{"formula": "alpha-quartz silicon(IV) oxide", "sg": "P3221", "case": "gallium–zirconium defect pair (Ga_Si–Zr_Si), charge 0, spin 1/2, about C1 symmetry, nucleus: Zr with 4 O at 1.90 to 2.05 Å, part of the defect, 2.05 Å from the atom with the most spin", "xc": "DD-PBE0 on HSE06 geometries", "remark": "HSE06, which gave the structure, may spread the hole too far; the isotropic part lacks core polarization", "axial hyperfine parameter b of ⁹¹Zr (defined by A∥ = a + 2b) [MHz]": -5.50}